Computed values

With HSE06, we obtain for Tc on Hf's site in monoclinic HfO2 [P21/c] (charge -1, spin 1, about C1 symmetry, nucleus: Tc with 6 O at 2.00 to 2.23 Å, part of the defect and with the most spin) (remark: not checked against measurements) a ⁹⁹Tc quadrupole coupling χ = eQV_zz/h of -56.4 MHz and a ηQ of 0.43.